scandium monoarsenide in #194; DFT-r2SCAN; ε1 at 633 nm 9.7; ε2 at 633 nm 11
AgAuSe4 in #11; r2SCAN+rVV10; ε1 at 633 nm 14; ε2 at 633 nm 14
Ca2SnSb4 in #115; r2SCAN+rVV10; ε1 at 633 nm 1.7; ε2 at 633 nm 10
MgInGa6 in #25; DFT-r2SCAN; ε1 at 633 nm -34; ε2 at 633 nm 31
ordered Y3AuTe0.5Se1.5 in #12; r2SCAN+rVV10; ε1 at 633 nm 0.27; ε2 at 633 nm 9.0
Sr3Zn4 in #63; DFT-r2SCAN; ε1 at 633 nm -8.9; ε2 at 633 nm 13
La2Sc2As2O in #139; DFT-r2SCAN; ε1 at 633 nm -1.7; ε2 at 633 nm 6.6
ZrPtCuZn in #216; DFT-r2SCAN; ε1 at 633 nm -0.29; ε2 at 633 nm 8.3
ScMnFeC2 in #119; DFT-r2SCAN; ε1 at 633 nm 3.6; ε2 at 633 nm 18
Ni5Zn4Ga in #123; DFT-r2SCAN; ε1 at 633 nm -8.1; ε2 at 633 nm 14
TiPd6Cu in P4/mmm; DFT-r2SCAN; ε1 at 633 nm -2.6; ε2 at 633 nm 43
LaCuGa2 in Cmcm; DFT-r2SCAN; ε1 at 633 nm 0.41; ε2 at 633 nm 29